## O-vacancy defect in a-In-Ga-Zn-O of metal composition In:Ga:Zn = 2:1:1 (atomic), structure 1, 171 atoms per cell
HISS + transition-state theory with r2SCAN prefactors results
remark: a learned potential made the glass; not checked against measurements; corrected for the glass's own relaxation
log10 of the defect diffusion coefficient in cm²/s for charge state +2 at 100 °C: -23.0
log10 of the defect diffusion coefficient in cm²/s for charge state +2 at 200 °C: -18.1
log10 of the defect diffusion coefficient in cm²/s for charge state +2 at 300 °C: -15.0

## a-In-Ga-Zn-O (In:Ga:Zn = 2:1:2) containing an H_i defect, structure 2, 161 atoms per cell
HISS + transition-state theory with r2SCAN prefactors results
remark: a learned potential made the glass; the activation energy is too high, to judge by measurements
log10 of the defect diffusion coefficient in cm²/s for charge state +1 at 200 °C: -18.2
log10 of the defect diffusion coefficient in cm²/s for charge state +1 at 300 °C: -15.1
log10 of the defect diffusion coefficient in cm²/s for charge state +1 at 400 °C: -12.9

## a-In-Si-Zn-O (In:Si:Zn = 3:1:2) containing an H_i defect, structure 2, 145 atoms per cell
HISS + transition-state theory with r2SCAN prefactors results
remark: a learned potential made the glass; the activation energy is too high, to judge by measurements on In-Ga-Zn oxides
log10 of the defect diffusion coefficient in cm²/s for charge state +1 at 100 °C: -21.1
log10 of the defect diffusion coefficient in cm²/s for charge state +1 at 200 °C: -16.8
log10 of the defect diffusion coefficient in cm²/s for charge state +1 at 300 °C: -14.0
log10 of the defect diffusion coefficient in cm²/s for charge state +1 at 400 °C: -12.1

## a-In-Sn-Zn-O (In:Sn:Zn = 1:1:1) containing an H_i defect, mean of the samples
HISS + transition-state theory with r2SCAN prefactors results
remark: a learned potential made the glass; the activation energy is too high, to judge by measurements on In-Ga-Zn oxides
log10 of the defect diffusion coefficient in cm²/s at 100 °C, with the Fermi level at the CBM and trapping at charge -1: -21.5
log10 of the defect diffusion coefficient in cm²/s at 200 °C, with the Fermi level at the CBM and trapping at charge -1: -17.2
log10 of the defect diffusion coefficient in cm²/s at 300 °C, with the Fermi level at the CBM and trapping at charge -1: -14.4
log10 of the defect diffusion coefficient in cm²/s at 400 °C, with the Fermi level at the CBM and trapping at charge -1: -12.4

## amorphous tin zinc oxide (Sn:Zn = 1:2 in atomic ratio) with interstitial hydrogen, structure 1, 154 atoms per cell
r2SCAN + transition-state theory results
remark: a learned potential made the glass; the activation energy is too high, to judge by measurements on In-Ga-Zn oxides
log10 of the defect diffusion coefficient in cm²/s for charge state +1 at 100 °C: -17.9
log10 of the defect diffusion coefficient in cm²/s for charge state +1 at 200 °C: -14.8
log10 of the defect diffusion coefficient in cm²/s for charge state +1 at 300 °C: -12.7
log10 of the defect diffusion coefficient in cm²/s for charge state +1 at 400 °C: -11.3

## oxygen vacancy in amorphous In–Zn–O (In:Zn = 1:1), structure 3, 162 atoms per cell
HSE06 (relaxed in HSE06) + transition-state theory with r2SCAN prefactors results
remark: a learned potential made the glass; not checked against measurements; corrected for the glass's own relaxation
log10 of the defect diffusion coefficient in cm²/s for charge state +2 at 100 °C: -16.6
log10 of the defect diffusion coefficient in cm²/s for charge state +2 at 200 °C: -13.6
log10 of the defect diffusion coefficient in cm²/s for charge state +2 at 300 °C: -11.7

## oxygen vacancy in amorphous In–Ga–O (In:Ga = 1:2), mean of the samples
DD-PBE0 + transition-state theory with r2SCAN prefactors results
remark: a learned potential made the glass; not checked against measurements
log10 of the defect diffusion coefficient in cm²/s for charge state +2 at 100 °C: -22.0